Computed values

An O atom (neighbours Ga at 1.85 Å (which has 4 O), Zn at 2.00 Å (4 O), In at 2.09 Å (6 O), Zn at 2.14 Å (5 O); 2.42 Å from the defect) at interstitial H (charge -1; as H on metal; nearest metals Zn at 1.6 Å, Zn at 1.7 Å, Ga at 2.5 Å, Ga at 2.8 Å and In at 3.5 Å) in amorphous InGaZnO4 was studied in r²SCAN ΔSCF (remark: not checked against measurements; a learned potential made the glass; usually not the lowest form at this charge; includes a lasting rearrangement of the glass; without the cell's charged background, about 0.2 eV higher per unit of positive charge), where its O 1s core-level binding energy shift relative to the O average in the defect-free film equals -0.09 eV.